Calculated properties

When a polar o-phase (Pca21) Hf₀.₅Zr₀.₅O₂ (110) film with 10 layers of metal ions and vacuum on both sides (polar axis c, Hf and Zr in alternate planes, bare) is calculated with r²SCAN+rVV10 (remark: the same calculation in HSE06 missed its lab check; the k-mesh can miss a band edge), the ionisation energy I from bulk Ev (mean of top and bottom faces) is 6.16 eV. We ran one-shot HSE06 on r²SCAN+rVV10 orbitals and geometries on a free-standing (011) film of 8 cation layers cut from monoclinic (P21/c) HfO2 (with 1 NH3 taken up on each face per 37 Å² cell) (remark: this method missed its lab check; sensitive to the arrangement of H; the k-mesh can miss a band edge) and found that its ionisation energy I from bulk Ev (mean of top and bottom faces) is 6.89 eV. We ran r²SCAN+rVV10 on a free-standing ZrO₂ slab (parent phase: monoclinic P21/c, orientation: (010), cation layers: 6) (with 2 × (O replaced by 2 F) on each face per 27 Å² cell) (remark: not checked against measurements; the k-mesh can miss a band edge) and found that its two-surface average ionization energy (IE) is 9.11 eV, its average electron affinity (EA) of the top and bottom surfaces is 4.80 eV and its theoretical band gap (counting any surface states) is 4.32 eV.